Computed values

## rubidium tin chloride (RbSn$_{2}$Cl$_{5}$) (space group I4/mcm), Ga-on-Sn substitution, 12.5% Ga substitution
r2SCAN results
lattice constant a: 8.105 Å
lattice constant c: 14.35 Å
mean distance from the doped site to its 8 nearest neighbours: 3.099 Å
change in volume per atom: 0.212 %